Computed values

Task: estimate the hybrid DFT (HSE06) result for a random mixed crystal of Sc2Ge1.8Si0.2O7 (C2/m, no. 12).
Answer: energy gap to the conduction band edge at the zone-boundary point k = (0, 1, 0) 6.50 eV

Task: estimate the hybrid DFT (HSE06) result for a random mixed crystal of ZnGe0.893Si0.107As2 (I-42d, no. 122).
Answer: energy gap to the conduction band edge at the zone-boundary point k = (0.5, 0.5, 0) 1.37 eV